We ran PBE0-D3(BJ) on gaseous GaEt3 and found that its Ga-C distance (centre to ligand) is 1.974 Å, its intrinsic atomic orbital charge on the central Ga is 0.88 e and its Bader charge on the central Ga is 1.28 e.